HSE06 gives vanadium-site Nb (Nb_V) in Ba2VS4 in I4/mmm (1 in every 5 substituted) (remark: doubtful: it includes the strain energy of another functional's geometry) a ΔE_sub of -2.22 eV. GGA-PBEsol predicts that Ag-site Li (Li_Ag) (12-fold site) in YAg8Al4 in C2/m (1 in every 16 substituted) has a ΔE_sub of -0.12 eV. HSE06 gives In-site Au (Au_In) in rh-In2O3 (1 in every 12 substituted) a ΔE_sub of 5.91 eV. r²SCAN gives W-site vanadium in Cr2Ti2WC5 in R-3m (1 in every 4 substituted) a ΔE_sub of -1.34 eV. optPBE-vdW gives Cu-site Pd (Pd_Cu) in KNa2Cu3P2 in R-3m (1 in every 12 substituted) a ΔE_sub of -0.05 eV. PET-OMAD-S (machine-learned potential) gives S-site P (P_S) in Y6CuSe3S2 in C2/m (1 in every 8 substituted) a ΔE_sub of 0.90 eV. r2SCAN+rVV10 predicts that Sn-site Ru (Ru_Sn) in rock-salt SnTe in Fm-3m (1 in every 16 substituted) has a ΔE_sub of 1.88 eV. HSE06 predicts that Se-site As (As_Se) in Ag3TeSe3Br in R3m (1 in every 12 substituted) (remark: doubtful: it includes the strain energy of another functional's geometry) has a ΔE_sub of 1.17 eV. vdW-DF2 gives H substituting for F in ScF3 in Pm-3m (1 in 24) a ΔE_sub of 5.14 eV. GGA-PBEsol predicts that Zr-site Y (Y_Zr) in Zr2ZnGa3 in R-3m (1 in every 8 substituted) has a ΔE_sub of 0.11 eV. GGA-PBEsol predicts that Ge-site Mo (Mo_Ge) in orthorhombic perovskite ZnGeO3 (1 in every 8 substituted) has a ΔE_sub of 0.26 eV. HSE06 gives Fe substituting for Ta in Ta2O5 in Cmmm (1 in 8) a ΔE_sub of 9.40 eV. GGA-PBEsol predicts that Zn-site Hg (Hg_Zn) in YHfZn2 in P4/mmm (1 in every 16 substituted) has a ΔE_sub of -0.05 eV. GGA-PBEsol gives Se substituting for O (4-fold site) in IrNi2AgO6 in R3 (1 in 24) (remark: doubtful) a ΔE_sub of 1.70 eV. r²SCAN predicts that I-site Br (Br_I) in Fr2YInI6 in Fm-3m (1 in every 24 substituted) has a ΔE_sub of -0.53 eV. GGA-PBEsol gives La substituting for Ba in BaCd2 in Imma (1 in 8) a ΔE_sub of 0.14 eV. GAM predicts that a Zr substitutional (Zr_W) (12-fold site) in A15 W (1 in every 32 substituted) (remark: doubtful: it includes the strain energy of another functional's geometry) has a ΔE_sub of 1.57 eV. GGA-PBEsol predicts that Hg-site Cd (Cd_Hg) (5-fold site) in HgTeO3 in P-1 (1 in every 8 substituted) (remark: doubtful: the cell isn't fully relaxed) has a ΔE_sub of -1.67 eV. r2SCAN+D3(BJ) predicts that vanadium-site In (In_V) in WVS2Te2 in P-6m2 (1 in every 4 substituted) has a ΔE_sub of 2.60 eV. GGA-PBEsol predicts that Lu substituting for Zr (next to 4 Hf, 4 Zn and 4 Zr) in HfZr4Zn3 in P4/mmm (1 in 16) has a ΔE_sub of 0.13 eV. r2SCAN+SOC gives Pt substituting for Cu in Ti2CuSn in P4/mmm (1 in 8) (remark: doubtful: it includes the strain energy of another functional's geometry) a ΔE_sub of -1.52 eV. SOGGA predicts that O-site Se (Se_O) in MgO2 in Pa-3 (1 in every 32 substituted) has a ΔE_sub of 3.15 eV. GGA-PBEsol predicts that Fe substituting for V in B2 VRu in Pm-3m (1 in 16) has a ΔE_sub of 0.17 eV. HSE06 predicts that Se-site Br (Br_Se) (site 1 of 2) in MgGaAlSe2Te2 in P1 (1 in every 10 substituted) has a ΔE_sub of 1.05 eV. HSE06 gives Ca-site Sr (Sr_Ca) in CaMgNiGe2 in I-4m2 (1 in every 5 substituted) a ΔE_sub of 0.12 eV. PET-OMat-S (machine-learned potential) gives Ga substituting for Zn in RhPt3Zn4 in P4/mmm (1 in 16) a ΔE_sub of -0.34 eV. r²SCAN gives O-site Se (Se_O) (site 2 of 5) in K2N2O5 in P1 (1 in every 20 substituted) a ΔE_sub of 2.27 eV. HSE06 predicts that Al-site Cd (Cd_Al) (4-fold site) in Sr2Pt4Al3Si in C222 (1 in every 9 substituted) has a ΔE_sub of 1.00 eV. LDA predicts that In substituting for Ga (site 4 of 5) in Ga5AlNP5 in Pm (1 in 10) (remark: doubtful: it includes the strain energy of another functional's geometry) has a ΔE_sub of 0.52 eV. TM predicts that Al-site Zn (Zn_Al) (10-fold site) in ScV4Al8 in I4/mmm (1 in every 16 substituted) (remark: doubtful: it includes the strain energy of another functional's geometry) has a ΔE_sub of 0.66 eV. GGA-PBEsol gives Y-site Zr (Zr_Y) (next to 1 Sc, 8 Y and 4 Zn) in Y2ScZn in P4mm (1 in every 16 substituted) a ΔE_sub of 0.44 eV. r²SCAN gives Ca-site Sr (Sr_Ca) in Ca2PtNi3 in R-3m (1 in every 8 substituted) a ΔE_sub of 0.65 eV.